DFT results

With PET-MAD-S 1.6 (machine-learned potential), we obtain for SiC₂N₄ [Pn-3m, no. 224] a formation energy of -0.3 eV per atom.

Calculations on LaAuSe₂ [C2/m, no. 12] with RPA@r²SCAN yield a formation energy of -1.3 eV per atom.